Computed values

Within DFT (PBEsol), C4H12Cl6O4Ta2 (P-1) (remark: doubtful: it includes the strain energy of another functional's geometry) is found to have a formation energy per atom of -0.92 eV per atom.